Calculated properties

According to DFT (r2SCAN), intergranular diffusion of Mo along the Σ9 (114)[1$\bar{1}$0] symmetric tilt boundary in bcc W (remark: this method missed its lab check) has a segregation energy from its most stable site in bulk W (negative if bound) of -0.20 eV.